## bixbyite indium oxide, substitutional nitrogen on the oxygen site next to substitutional tin on the indium site (N_O–Sn_In), charge +1, C1 symmetry
r2SCAN results
d(N–Sn) at the defect: 2.120 Å
total spin moment m_spin: 1 μB